DFT results

## InRhRuTi [F-43m, no. 216]
HSE03 results
calculated bandgap energy: 0.00 eV

## Mo₃Nb₃Ru₂ [Immm, no. 71]
mBEEF results
DOS near E_F (about ±0.2 eV): 1.005 states/eV per atom